PBEsol run on Ti3C2O [C2/m], (010) surface, 9.1 Å film finished: specific surface energy = 2.7 J m⁻²
HSE06 run on (110)-oriented TlLiSe2 surface [I-42d, #122], 6.3 Å slab finished: specific surface energy = 0.3 J m⁻²
PBEsol run on LaBiO3 [Pnma], (100) surface, 12.9 Å film finished: specific surface energy = 0.7 J m⁻²
MACE-MPA-0 (machine-learned potential) run on (100)-oriented PdBaGeSi2 surface [I4mm, #107], 8.8 Å slab finished: specific surface energy = 0.7 J m⁻²
vdW-DF run on (110)-oriented Ni3La2 surface [Cmce, #64], 8.8 Å slab (remark: doubtful: it includes the strain energy of another functional's geometry) finished: specific surface energy = 1.2 J m⁻²
r²SCAN run on AgCu4 [I4/mmm], (110) surface, 5.6 Å film finished: specific surface energy = 1.4 J m⁻²
r2SCAN+rVV10 run on (11-20)-oriented Al2Nb3ZrC2 surface [P3m1, #156], 6.3 Å slab finished: specific surface energy = 2.7 J m⁻²
HSE06 run on LaRhGe [P63/mmc], (11-20) surface, 4.2 Å film (remark: doubtful: it includes the strain energy of another functional's geometry) finished: specific surface energy = 1.2 J m⁻²
SCAN+rVV10 run on (100)-oriented C49 zirconium disilicide surface, 9.2 Å slab (remark: doubtful: it includes the strain energy of another functional's geometry) finished: specific surface energy = 2.2 J m⁻²
LDA run on (001)-oriented ScSbO4 surface [P21/c, #14], 7.9 Å slab (remark: doubtful: it includes the strain energy of another functional's geometry) finished: specific surface energy = 1.7 J m⁻²
PET-MAD-S 1.6 (machine-learned potential) run on (001)-oriented TlBeBr3 surface [C2/m, #12], 10.8 Å slab finished: specific surface energy = 0.1 J m⁻²
r²SCAN run on (110)-oriented Al5TaTi4 surface [P4/mmm, #123], 7.9 Å slab finished: specific surface energy = 1.9 J m⁻²
r2SCAN+rVV10 run on (100)-oriented Sn2Pb3SSe4 surface [I4/mmm, #139], 4.2 Å slab finished: specific surface energy = 0.3 J m⁻²
HSE06 run on (100)-oriented NiSc3C4 surface [Immm, #71], 5.1 Å slab (remark: doubtful: it includes the strain energy of another functional's geometry) finished: specific surface energy = 2.2 J m⁻²
LDA run on HfNiGe2 [Pmn21], (100) surface, 5.8 Å film (remark: doubtful: it includes the strain energy of another functional's geometry) finished: specific surface energy = 1.7 J m⁻²
PBEsol run on (010)-oriented Al5Pd2Ba surface [Immm, #71], 18.3 Å slab finished: specific surface energy = 1.3 J m⁻²